Calculated properties

At the DFT (PBEsol) level, TiAl [P4/nmm] (2 + 2 superlattice) shows a V/N of 16.1 A^3/atom.